Simulation summary

compound  space group  functional  formation energy per atom [eV per atom]
MgHfO3 (magnesium hafnate)  R3c, #161  r2SCAN meta-GGA  -3.4
HfSc14MnO24  P-1, #2  r2SCAN meta-GGA  -3.7
CaCo2O4  Pnma  r2SCAN+U  -1.8
BaZnPO4F  P1, #1  r2SCAN meta-GGA  -2.8
TiZr2Hf3C4N2  P2_1/m, #11  DFT (PBEsol)  -1.3
W4GeSi5  Pmma, #51  r2SCAN meta-GGA  -0.2
Zr2N3H2  R-3m  r2SCAN+D4  -1.3
Ba3IrTe5  P63/mcm  r2SCAN meta-GGA  -1.3
TaVB2  Cmcm  r2SCAN meta-GGA  -0.9
Sc18KB30Sb6  P-31m, #162  r2SCAN meta-GGA  -0.8
BiTa6O10(AsO4)5  P2  r2SCAN+rVV10  -2.2
Al3Hf3C  Fd-3m, #227  r2SCAN meta-GGA  -0.6
OsMo3VTi2  Pnma, #62  r2SCAN meta-GGA  -0.3
Zn2Mn5W7Si22  P4/mmm, #123  r2SCAN meta-GGA  -0.2
Zr2BeAl3  R-3m  r2SCAN meta-GGA  -0.5
α-zinc orthovanadate  -  r2SCAN+U  -2.1